First-principles data

When InB3N4 (space group P-43m) is calculated with RPBE (remark: doubtful), the harmonic mean of the directional hole effective masses is 0.986 mₑ.